Formula & Symmetry & Case & Functional & Remark & Result & measured \\
\hline
SrIrSi & P4/nmm & H$_\text{i}$ (q = 0), 24-atom cell, from the pure elements & LDA & doubtful: it includes the strain energy of another functional's geometry & energy of formation -0.67 eV & - \\
PbTe & P63/mmc & (11-20) surface, 13.5 Å film & HSE06 & - & calculated minimum direct band gap 1.161 eV & bulk PbTe (rocksalt, Fm-3m): smallest direct gap = 0.32 eV (300 K, direct) \\
Co$_2$Ni$_2$InSb & P$\bar{6}$m2 & V$_\text{Ni}$ (q = 0) (next to 6 Co, 3 In and 2 Sb), 36-atom cell, from the pure elements & PBEsol & not the ground state & energy of formation -0.46 eV & - \\
Ti$_2$NbZn & P4/mmm & V$_\text{Ti}$ (q = 0), 32-atom cell, from the pure elements & PBEsol & - & energy of formation 2.41 eV & - \\
Ag2HgSnS3Se & Cm & Cl substituting for S (site 1 of 2), 1 in 12 & HSE06 & doubtful: it includes the strain energy of another functional's geometry & substitutional energy 0.36 eV & - \\
HfAgGe$_2$ & P4/nmm & (100) surface plane, 3.8 Å film & rev-vdW-DF2 & - & DOS within ~0.2 eV of E$_F$ 0.641 states/eV per atom & - \\
ordered Cd$_{0.6}$Zn$_{0.4}$Te & Cm & - & BEEF-vdW & - & hole conductivity effective mass (directional harmonic mean) 0.177 m₀ & - \\
Zr (zirconium) & Fm$\bar{3}$m & Zr$_\text{i}$ (q = 0), 27-atom cell, from the pure elements & HSE06 & doubtful: it includes the strain energy of another functional's geometry & energy of formation 3.97 eV & - \\
Mg$_2$RuGa & P6$_3$/mmc & (10$\bar{1}$0) surface plane, 7.5 Å film & PBEsol & - & work function Φ 3.57 eV & - \\
Hg3STe2 & Imm2 & (010) surface, 13.4 Å film & r²SCAN+rVV10 & - & E$_{vac}$ − E$_{VBM}$ 5.11 eV & - \\
HfZr2TaSe8 & C2/m & neutral Se vacancy (site 2 of 4), 24-atom cell, from the pure elements & BEEF-vdW & doubtful: it includes the strain energy of another functional's geometry & energy of formation 3.18 eV & - \\
SrAu3Sn3 & Pmmn & neutral Au vacancy (7-fold site), 28-atom cell, from the pure elements & PET-OMat-S (machine-learned potential) & - & energy of formation 0.99 eV & - \\
ordered Al$_{0.5}$Ga$_{1.5}$GeO$_5$ & Cm & - & TM & doubtful: it includes the strain energy of another functional's geometry & mixing energy relative to Ga$_2$GeO$_5$ and Al$_2$GeO$_5$ in the Cmcm structure 4.629 meV/atom & - \\
V$_7$Ru & Im$\bar{3}$m & - & r2SCAN & - & DOS within ~0.4 eV of E$_F$ 1.265 states/eV per atom & - \\
CuRhF$_6$ & R$\bar{3}$ & H$_\text{i}$ (q = 0), 32-atom cell & AM05 & - & total magnetization of the cell 7 μB; maximum site-projected spin moment 0.664 μB & - \\
MoPt$_5$Cu$_4$ & P4/mmm & (101) surface plane, 8.2 Å film & r²SCAN+D3(BJ)+SOC & - & DOS within ~0.2 eV of E$_F$ 0.757 states/eV per atom & - \\
ordered Ta$_{0.5}$Nb$_{0.5}$W$_3$ & Imm2 & (010) surface plane, 11.2 Å film & r²SCAN+SOC & - & work function Φ 4.78 eV & - \\
KInSbH & R3m & - & HSE06 & - & electron effective mass 0.10 m₀ & - \\
ordered Ba$_{0.5}$Sr$_{0.5}$SnO$_2$ & Pmm2 & - & HSE06 & - & Ba–neighbour distance averaged over the 6 closest atoms 2.660 angstrom & - \\
TiVAl$_2$ & I4/mmm & - & PET-OMat-S (machine-learned potential) & - & heat of formation -0.32 eV/atom & - \\
Bi$_3$SbTe$_6$ & P2$_1$/m & (010) surface plane, 8.6 Å film & HISS & doubtful: it includes the strain energy of another functional's geometry & surface energy per unit area 0.18 J/m^2 & - \\
LiBa$_2$CuP$_2$ & P$\bar{6}$m2 & Cd$_\text{Li}$, 1 in 4 & HSE06 & doubtful: it includes the strain energy of another functional's geometry & substitutional energy 1.24 eV & - \\
Ba$_8$ZnGa$_2$ & C2/m & (010) surface plane, 8.6 Å film & PBEsol & - & surface energy per unit area 0.46 J/m^2 & - \\
SrCuNiF6 & C2 & neutral F vacancy (site 3 of 3), 27-atom cell & r2SCAN & - & total magnetization of the cell 8 μB; maximum site-projected spin moment 1.754 μB & - \\
ordered Hf$_{2.5}$Ti$_{0.5}$Si$_2$ & P4/m & - & SOGGA & - & cell volume per atom 17.1 Å^3/atom & - \\
Ta2VC2 & R-3m & (11-20) surface, 6.1 Å film & HISS+SOC & doubtful: it includes the strain energy of another functional's geometry & surface energy per unit area 3.82 J/m^2 & - \\
MgPbSnSe3 & P3m1 & (11-20) surface, 6.2 Å film & HSE06 & - & calculated electronic band gap 0.95 eV & - \\
Sr$_2$PtSn$_6$ & P$\bar{3}$m1 & (0001) surface plane, 12.0 Å film & PET-OMAD-S (machine-learned potential) & - & surface energy per unit area 0.61 J/m^2 & - \\
Sc$_6$Ru$_5$Co & Immm & (001) surface plane, 20.0 Å film & r2SCAN & - & surface energy per unit area 2.05 J/m^2 & - \\
TiVFeCo & F$\bar{4}$3m & - & PBEsol & without LO-TO splitting & ω$_{max}$(Γ) 287 cm⁻¹ & - \\
HfGaS & P4/nmm & Ga$_\text{S}$ (q = 0), 24-atom cell & r²SCAN+SOC & - & DOS within ~0.4 eV of E$_F$ 0.274 states/eV per atom & - \\
Nb2MoRu & P4/mmm & neutral Ru vacancy, 32-atom cell & HSE06 & - & DOS within ~0.4 eV of E$_F$ 0.344 states/eV per atom & - \\